DFT results

* single W adatom on Ta(110) with 0.25 ML Ni substituted into the top layer: GGA-PBEsol (remark: the same calculation in r2SCAN+rVV10 missed its lab check on metal adatoms; the adatom is metastable, as it's lower once it enters or rearranges the surface; the added element's arrangement is assumed) E_ad, free-atom reference (negative for exothermic adsorption) -7.366 eV